DFT results

Q: What does r²SCAN give for aluminum orthoborate (space group Cc, monoclinic)?
A: The hydrostatic piezoelectric strain constant is 2.2 pC/N, the largest shear piezoelectric strain constant is 13.1 pC/N, the k²_max (thickness-shear mode) is 13.0 % and the piezoelectric sensing figure of merit of a clamped film is 20.7 GV/m.

Task: estimate the r²SCAN result for Tl5TiF9 (thallium titanium fluoride) (space group Pmc2_1, orthorhombic).
Answer: hydrostatic piezoelectric strain constant 2.4 pC/N, minimum principal converse piezoelectric coefficient d with the field along the polar axis -11.8 pC/N, largest shear piezoelectric strain constant 24.2 pC/N and k²_max (thickness-shear mode) 0.8 %